Calculated properties

r²SCAN run on monoclinic Ca2Y3NpN6 (C2/m), 237Np Mössbauer spectrum finished: δ(Np) relative to NpAl2 = -30 mm/s
HSE06 run on tetragonal TlCuBr2F (P4/mmm) finished: magnitude of the largest Cu magnetic moment within atomic spheres = 0.75 μ_B
r²SCAN run on rhombohedral La5Mn2B6 (R-3m) finished: La 5d orbital occupancy per atom = 2.3, occupied La 5d band centre relative to E_F = -1.64 eV, La 4f orbital occupancy per atom = 0.2, occupied La 4f band centre relative to E_F = -1.36 eV, Mn 3d orbital occupancy per atom = 5.6, occupied Mn 3d band centre relative to E_F = -2.47 eV
r²SCAN run on TiPd9Cu2 (P4/mmm) finished: volume = 14.4 Å³/atom
r²SCAN+rVV10 run on rhombohedral MnTe2 (R-3m) finished: abs(m_spin) on Mn (SOC) = 3.63 μ_B, abs(m_spin) on Te (SOC) = 0.19 μ_B, net spin magnetisation including spin-orbit coupling = 3.17 μB per formula unit
r²SCAN run on Rb2Cu4Cm4S9 (C2/m) finished: E_above_hull = 9 meV atom⁻¹, atomisation energy per atom = 4.66 eV atom⁻¹, mass per unit volume = 6.58 g/cc, net magnetisation = 0.00 μB per formula unit, ΔE_f with SOC = -1.552 eV atom⁻¹
r²SCAN run on trigonal Ba3La2MoO9 (P-3m1) finished: hydrostatic pressure coefficient of the energy gap = -26.1 meV/GPa, calculated dE_g/d ln V = 2.96 eV, calculated volume deformation potential of the minimum direct band gap = 2.53 eV, incompressibility K = 113 GPa
r²SCAN+rVV10 run on orthorhombic Sb (Pmma) finished: modulus of rigidity = 22.0 GPa, Young's modulus of elasticity = 53.7 GPa, Poisson ratio = 0.22, mass per unit volume = 6.78 g/cc, incompressibility K = 29.5 GPa, universal anisotropy = 4.3 [expt.: Sb (R-3m): shear modulus = 19.3 GPa, Young's modulus = 79 GPa, density = 6.7 g/cm³ (cast); Sb (rhombohedral, R-3m): Poisson's ratio = 0.33 (polycrystal, derived from measured elastic moduli); Sb (trigonal, R-3m): bulk modulus = 42 GPa]
r²SCAN+rVV10 run on monoclinic TaNi2Te2S (P21/m) finished: elastic stiffness constant C44 = 49.1 GPa, elastic stiffness constant C55 = 18.9 GPa, elastic stiffness constant C66 = 22.5 GPa, elastic stiffness constant C15 = 1.8 GPa, elastic stiffness constant C25 = 10.3 GPa, elastic stiffness constant C35 = 31.6 GPa
r²SCAN run on monoclinic BaMg3Sn2 (C2/m) finished: real permittivity ε′ at 633 nm = 9.2, ε_2 at 633 nm = 26
r²SCAN run on orthorhombic Ti6WIr5 (Cmmm) finished: calculated band gap with SOC = 0.00 eV
r²SCAN shifted to the HSE06 gap run on LaCuSeS (P21/c) finished: refractive index extrapolated to infinite wavelength = 2.90, high-frequency dielectric constant = 8.43, refractive index at 589 nm = 3.28, Δn(λ → ∞) = 0.118, refractive-index anisotropy at 589 nm = 0.209, direct absorption onset at α = 1 μm⁻¹ = 1.70 eV
r²SCAN + spin-orbit coupling run on rhombohedral Rb2NaSc3F12 (R-3m) finished: spin splitting of the valence band = 0.00 meV, valence-band spin-splitting strength α_v = 0.00 eV Å, conduction band spin-splitting energy = 0.00 meV, linear spin-splitting coefficient of the conduction band = 0.00 eV Å
r²SCAN run on orthorhombic V3W3B4 (Amm2) finished: absorption cross section per unit volume of a small sphere in water from 400 to 700 nm = 12 μm²/μm³, absorption cross section per unit volume of a small sphere in water from 700 to 1350 nm = 4.0 μm²/μm³
HSE06 run on rhombohedral Na2ScPuO6 (R-3) finished: calculated direct band gap = 3.16 eV
r²SCAN run on tetragonal Pt2AgGa2 (P4/mbm) finished: CIE L* = 77, a* (CIELAB colour) = 2, CIE b* = 5, C* = 6